O on N's site with added H near the interface of Al2O3 on GaN(0001), 4.1 Å inside GaN from interface 1, Al$_{2}$O$_{3}$/GaN on the (0001) Ga face by HISS (remark: one site in one model; the passivant doesn't stay bonded at the defect; its depth differs with its charge; not checked against measurements) -> H binding energy E$_{b}$ (free-atom reference, E$_{F}$ at the GaN VBM, positive = bound) 3.91 eV, H binding energy E$_{b}$ (free-atom reference, positive if bound, E$_{F}$ at GaN midgap) 1.89 eV
F on N's site with added H near the interface of Si3N4 on the polar faces of GaN, 6.1 Å inside GaN from interface 1, Si$_{3}$N$_{4}$/GaN on the (0001) Ga face by HSE06 (remark: one site in one model; not checked against measurements) -> hydrogen binding energy (positive when bound, relative to the free atom) for a charge-conserving reaction at q = +2 0.57 eV, hydrogen binding energy (positive when bound, relative to the free atom) for a charge-conserving reaction at q = +1 2.61 eV, H binding energy E$_{b}$ (free-atom reference, E$_{F}$ at the GaN VBM, positive = bound) 3.09 eV, H binding energy E$_{b}$ (free-atom reference, positive if bound, E$_{F}$ at GaN midgap) 1.48 eV, E$_{b}$ vs. free H atom (E$_{F}$ = E$_{c}$ of GaN, > 0 if bound) 1.72 eV
N on O's site with added H near the interface of amorphous Al2O3 on amorphous InGaZnO4, 0.2 Å into the amorphous InGaZnO4 from interface 1 by HISS (remark: one site in one model; the passivant doesn't stay bonded at the defect; not checked against measurements) -> hydrogen binding energy (positive when bound, relative to the free atom) for a charge-conserving reaction at q = +1 3.73 eV